First-principles data

MnRhCoGe [F-43m, #216] by DFT (r2SCAN) → density of states within about 0.4 eV of the Fermi energy 0.287 states/eV per atom, DOS spin polarization near E_F 66.28 %, maximum site-projected spin moment 3.610 μB
MgAg2Cu(100) slab [I4/mmm, #139], 8.0 Å thick layer by DFT (PBEsol) → work function φ 4.14 eV